First-principles data

According to GLLB-SC, TiSnSe2S2 (P3m1) (2 + 2 superlattice) has an electron effective mass of 0.76 m₀.
At the PBE level, the cesium palladium platinum carbide Cs4PdPtC4 (P-3m1, no. 164) (2 + 2 superlattice) (remark: doubtful) shows an electron effective mass of 0.44 m₀.
At the r2SCAN level, LaYO3 (P3m1) (1 + 1 superlattice) shows an electron effective mass of 0.87 m₀.
According to PBEsol, Sn2SiGeC4 (P3m1) (3 + 3 superlattice) has an electron effective mass of 0.38 m₀.
According to revTPSS, NaSbSe2 (Pmmn, no. 59) (remark: doubtful: the gap is so narrow that the bands may be inverted) has an electron effective mass of 0.06 m₀.
According to PBEsol, LaScTaNbO8 (I-4, no. 82) (1 + 1 superlattice) has an electron effective mass of 3.10 m₀.
According to LDA, Sn2Ge2Se2TeS (Pm, no. 6) (1 + 1 superlattice) (remark: doubtful) has an electron effective mass of 0.25 m₀.
According to PBEsol, the zirconium platinum germanide ZrPtGe (F-43m, no. 216) has an electron effective mass of 1.10 m₀.
At the GFN1-xTB (tight binding) level, WMoSe2S2 (P-6m2) (4 + 4 superlattice) (remark: doubtful) shows an electron effective mass of 0.96 m₀.
At the PBE+rVV10L level, the lithium copper titanium sulfide Li2Cu2TiS4 (Cm, no. 8) (2 + 2 superlattice) shows an electron effective mass of 1.30 m₀.
According to PBE, GaAlSbAs (Cm) (2 + 2 superlattice) (remark: doubtful) has an electron effective mass of 0.08 m₀.
According to PBE, Ba2TeSe (P4/nmm, no. 129) (4 + 4 superlattice) (remark: doubtful) has an electron effective mass of 0.33 m₀.
At the PBE level, Mg2TeSe (P4/mmm, no. 123) (1 + 1 superlattice) shows an electron effective mass of 0.24 m₀.
According to RPBE, ferroelectric LiNbO3 (R3c) (remark: doubtful) has an electron effective mass of 1.42 m₀.
At the r2SCAN level, Al2Ga2PAs2Sb (Amm2, no. 38) (1 + 1 superlattice) shows an electron effective mass of 0.15 m₀.
At the PBEsol level, the lithium tantalum niobium oxide Li2TaNbO6 (R3, no. 146) (2 + 2 superlattice) (remark: doubtful) shows an electron effective mass of 1.44 m₀.
According to PBE, InAlPAs (Pm, no. 6) has an electron effective mass of 0.08 m₀.
At the WC level, Cd2SeTe (P-4m2, no. 115) shows an electron effective mass of 0.04 m₀.
At the RPBE level, GeSiO4 (P21, no. 4) shows an electron effective mass of 0.67 m₀.
According to PBEsol, the zirconium nickel platinum germanide Zr2NiPtGe2 (P-4m2, no. 115) (1 + 1 superlattice) has an electron effective mass of 0.74 m₀.
At the LAK level, Mo2TeSSe2 (R3m) (1 + 1 superlattice) shows an electron effective mass of 0.69 m₀.
According to PBEsol, SrSe2 (I4/mmm) has an electron effective mass of 0.37 m₀.
At the PBEsol level, MgSiS3 (Cc, no. 9) (remark: doubtful) shows an electron effective mass of 0.55 m₀.
According to GLLB-SC, the cadmium mercury sulfide CdHgS2 (Pmn21, no. 31) has an electron effective mass of 0.10 m₀.